Ta3N5 in Cmcm, Si on Ta's site, on the 8f site with 6 N neighbours at a mean 2.09 Å / DD-RSH-CAM (remark: a further charge may be stable; this method missed its lab check) / highest stable defect charge state: 3 e / q<sub>min</sub> (lowest stable charge state): -1 e
β-Si<sub>3</sub>N<sub>4</sub>, Pd<sub>Si</sub> center / HSE / highest stable defect charge state: 1 e / q<sub>min</sub> (lowest stable charge state): -4 e
zinc-blende SiC, Pb<sub>C</sub> center / r2SCAN with HSE06 band edges / highest stable defect charge state: 3 e / q<sub>min</sub> (lowest stable charge state): 0.00 e
w-AlN, Fe<sub>i</sub> center / HSE (remark: a lower state may be missing; a charge may not be stable; this method missed its lab check) / highest stable defect charge state: 3 e